Simulation summary

Sc2TeO6 (P321, #150), at T = 300 K by DFT-r2SCAN -> a-axis lattice thermal conductivity 6.9 W/(m K), lattice thermal conductivity along the b axis 6.9 W/(m K), κ_L,c 7.9 W/(m K)
Sr2YSbO6 (P21/c), electrons by r2SCAN + spin-orbit coupling -> (PF/τ)_max (300 K, abs(S) ≥ 100 μV/K) 4.2 ×10¹⁰ W/(m K² s), (PF/τ)_max (600 K, abs(S) ≥ 100 μV/K) 27 ×10¹⁰ W/(m K² s)
hexagonal YInO3 (P63cm, #185) by DFT-r2SCAN -> specific isochoric heat capacity c_v at T = 298 K 0.397 kJ/(kg K)
YSc2N3 (P-3m1, #164), at T = 600 K by DFT-r2SCAN -> a-axis lattice thermal conductivity of a single 100 nm grain 6.2 W/(m K), b-axis κ_ph within one 100 nm crystallite 6.2 W/(m K), phonon thermal conductivity in the c direction inside one 100 nm grain 5.1 W/(m K)
C2H4Ba2F2O6S2 (P21/c, #14) by r2SCAN and r2SCAN+rVV10 -> static k value 6.8
Y2Ge2O7 (C2/m, #12) by DFT-r2SCAN -> static k value 14.6
B3 BeSe, conduction electrons by HSE06 + spin-orbit coupling -> maximum power factor divided by relaxation time at 300 K 8.7 ×10¹⁰ W/(m K² s), maximum power factor divided by relaxation time at 600 K 24 ×10¹⁰ W/(m K² s), maximum power factor divided by relaxation time at 900 K 43 ×10¹⁰ W/(m K² s)
Tl2Te3 (C2/c, #15), p-type transport by HSE06 + spin-orbit coupling -> (PF/τ)_max (300 K, abs(S) ≥ 100 μV/K) 16 ×10¹⁰ W/(m K² s)